{"compound": "B3 ZnO", "system": "+2.25% shear strain between [001] and [110]", "method": "HSE12", "computed band gap [eV]": 2.85, "expt.": "unstrained ZnO (zinc blende, F-43m): band gap = 3.27 eV"}
{"compound": "Hf2PtSSe5", "space_group": "P3m1", "system": "at 4 GPa", "method": "HSE06", "remark": "doubtful", "computed band gap [eV]": 0.22}
{"compound": "B4P2NSb", "space_group": "P-4m2", "method": "HISS", "remark": "doubtful", "computed band gap [eV]": 0.66}
{"compound": "Cd2Hg2ZnSe5", "space_group": "Cm", "system": "+1.5% biaxial strain in the (001) plane, other dimensions held", "method": "AM05", "computed band gap [eV]": 0.00}
{"compound": "PdTeSe4", "space_group": "C2/m", "method": "PBEsol+DMFT", "computed band gap [eV]": 0.00}
{"compound": "Cs2AcLaSe4", "space_group": "P2/m", "method": "DSH", "computed band gap [eV]": 3.83}
{"compound": "Zr3AlC", "space_group": "Pm-3m", "system": "on the lattice of Ti3AlC", "method": "HSEsol", "computed band gap [eV]": 0.00}
{"compound": "In3B2P3As2", "space_group": "Imm2", "method": "PBEsol+D3(BJ)", "computed band gap [eV]": 0.00}
{"compound": "damiaoite (PtIn2)", "system": "+3% shear strain between [110] and [001]", "method": "r²SCAN+SOC", "computed band gap [eV]": 0.00}
{"compound": "HfZr3Se6Te2", "space_group": "P3m1", "system": "-0.75% biaxial strain in the (0001) plane", "method": "HSE06+D3(BJ)", "computed band gap [eV]": 0.00}
{"compound": "HfNbNi", "space_group": "Ima2", "method": "PBEsol+DMFT", "computed band gap [eV]": 0.00}
{"compound": "Sc2InAlN4", "space_group": "R3m", "method": "vdW-DF-cx", "computed band gap [eV]": 0.94}
{"compound": "AgHSe", "space_group": "Aem2", "system": "+3% biaxial strain in the (100) plane", "method": "SCAN+rVV10", "computed band gap [eV]": 1.42}
{"compound": "Rh2ZnSi2", "space_group": "P4/mbm", "method": "HSE06", "computed band gap [eV]": 0.00}
{"compound": "Mg2Sc6CO", "space_group": "Fm-3m", "method": "WC", "computed band gap [eV]": 0.00}
{"compound": "Al5P2As3", "space_group": "Imm2", "system": "on the lattice of Ga5P2As3", "method": "r²SCAN0", "computed band gap [eV]": 2.95}
{"compound": "Mn2Fe4Al3In3", "space_group": "I4/mmm", "method": "PBEsol+SOC", "computed band gap [eV]": 0.00}
{"compound": "NbPt6Sn", "space_group": "P4/mmm", "method": "HSE06", "computed band gap [eV]": 0.00}
{"compound": "cadmoselite (CdSe)", "method": "HSE06", "computed band gap [eV]": 1.56, "expt.": "band gap = 1.7 eV (bulk)"}
{"compound": "Sc2RhNi", "space_group": "P4/mmm", "system": "on the lattice of Sc2RhPd", "method": "HSE06", "computed band gap [eV]": 0.00}
{"compound": "AgIrCu", "space_group": "P4/nmm", "method": "rSCAN", "computed band gap [eV]": 0.00}
{"compound": "CuC2N2Se2", "space_group": "P-1", "system": "on the lattice of CuC2N2S2", "method": "HSE06+D3(BJ)", "computed band gap [eV]": 1.28}
{"compound": "WCo8", "space_group": "I4/mmm", "method": "PBEsol+DMFT", "computed band gap [eV]": 0.00}
{"compound": "Ga4TeSeS2", "space_group": "R3m", "method": "vdW-DF3-opt2", "computed band gap [eV]": 0.21}
{"compound": "Cu2CdGeS4", "space_group": "I-42m", "method": "HSE06", "computed band gap [eV]": 1.65, "expt.": "Cu2CdGeS4 (orthorhombic, Pmn21): band gap = 2.05 eV"}
{"compound": "SrMoSe4", "space_group": "I41/a", "method": "HSE06", "computed band gap [eV]": 0.94}
{"compound": "TiSHI", "space_group": "R3m", "method": "TASK", "computed band gap [eV]": 1.21}
{"compound": "SrAl2B2O7", "space_group": "R32", "method": "HSE06", "computed band gap [eV]": 6.39}
{"compound": "SrMg2TeO6", "space_group": "R-3", "system": "at 10 GPa", "method": "HSE06", "computed band gap [eV]": 5.51}
{"compound": "Pd4S", "space_group": "P-421c", "system": "-1% uniaxial strain along [110]", "method": "PBEsol+DMFT", "computed band gap [eV]": 0.00}
{"compound": "Cd2MgSeTe2", "space_group": "C2", "method": "r²SCAN", "computed band gap [eV]": 0.90}
{"compound": "Ca4RuN4", "space_group": "P-1", "method": "r²SCAN+rVV10", "remark": "doubtful: the gap is so narrow that the bands may be crossed or inverted", "computed band gap [eV]": 0.07}